Simulation summary

CrMo3C2N2 [P3m1], (11-20) surface, 7.0 Å film | DFT (LDA) | magnetic moment per atom: 0.0 μB per atom